Simulation summary

r²SCAN+rVV10 gives the reaction Al-O + HF → Al-F + H-O of one molecule with one Al-O bond in glassy Al$_{2}$O$_{3}$ (at one 1.91 Å bond picked as typical, with the attacked Al bonded to 5 O, and the leaving O to 4 Al at angles of 91°, 92° and 156° to the bond) (remark: a learned potential made the glass; the molecule splits at another bond first; the attacked bond doesn't fully break) a change in zero-point energy on reaction (from the free molecule and the empty glass) of 0.10 eV.
r²SCAN+rVV10 gives the etch step (*N)3Si(NH2) + HF(g) → (*N)2SiF(NH2) + *NH (HF breaking the Si-N back bond) on amorphous Si$_{3}$N$_{4}$ surface terminated with 4.3 NH$_{2}$ and 4.3 NH per nm² (at the Si that starts bonded to N at 1.72, N at 1.75, N at 1.77 and N at 1.77 Å, whose 1.77 Å bond breaks, 1.16 nm² cell) (remark: its edge-sharing tetrahedra may be unusually reactive; one patch of a glass that a learned potential made; one site of one small amorphous model; the surface is metastable, as it has a lower form) a ZPE correction to the reaction energy (separated reactants → product) of 0.13 eV.
r²SCAN+rVV10 gives the etch step (*Si)2SnF2 + F2(g) → (*Si)SnF3 + *SiF (F2 breaking the Sn-Si back bond; once the site has reacted with 1 F2; Sn in place of the reacting Si atom) on Si(100)-(2×1):F with one F per dimer atom (1.18 nm² cell) a ZPE correction to the reaction energy (separated reactants → product) of 0.05 eV.
r²SCAN+rVV10 gives the etch step *MoOCl2 + *Cl → MoOCl3(g) (the Mo is an adatom, and takes Cl from the terrace) on Mo(110) with 3.6 Cl per nm² on its terrace (1.12 nm² cell) (remark: the open-shell product is less sure) a ZPE correction to ΔE$_{r}$ to the separated products of -0.01 eV.
r²SCAN+rVV10 gives the reaction O-Ru(EtCp)* + O3 → O-Ru(EtCpO3)* (oxidant's insertion; following O-H* + Ru(EtCp)(dmpd) → O-Ru(EtCp)* + Hdmpd; the grafted Ru is bonded to one O and one OH of the surface; dmpd = 2,4-dimethylpentadienyl) on α-cristobalite SiO$_{2}$(101) with 4.9 single Si-OH groups per nm² (1.63 nm² cell) a zero-point energy correction to the reaction energy from the separated reactants to the product of 0.14 eV.
r²SCAN+rVV10 predicts that the reaction La-O + H2O → La-OH + H-O of one molecule with one La-O bond in glassy LaAlO$_{3}$ (at one 2.5 Å bond picked as typical, with the attacked La bonded to 8 O, and the leaving O to 1 Al and 3 La at angles of 92°, 98° and 104° to the bond) (remark: a learned potential made the glass; other bonds change too; the attacked bond doesn't fully break) has a change in zero-point energy on reaction (from the free molecule and the empty glass) of 0.09 eV.
r²SCAN+rVV10 predicts that the reaction Si-N + HBr → Si-Br + H-N of one molecule with one Si-N bond in hydrogenated amorphous silicon nitride (SiN:H) with 20% H (modelled as Si44N62H26) (at one 1.79 Å bond picked for a low transition state, with the attacked Si bonded to 1 H and 3 N, and the leaving N to 1 H and 2 Si at angles of 119° and 126° to the bond) (remark: the glass is a bond-switching model; the molecule falls apart with no barrier; the attacked bond doesn't fully break; includes a lasting rearrangement of the glass) has a change in zero-point energy on reaction (from the free molecule and the empty glass) of 0.19 eV.
r²SCAN+rVV10 gives the reaction Al-N + H2 → Al-H + H-N of one molecule with one Al-N bond in glassy AlN (at one 1.9 Å bond picked as typical, with the attacked Al bonded to 4 N, and the leaving N to 4 Al at angles of 112°, 116° and 121° to the bond) (remark: a learned potential made the glass; other bonds change too; the attacked bond doesn't fully break) a change in zero-point energy on reaction (from the free molecule and the empty glass) of 0.25 eV.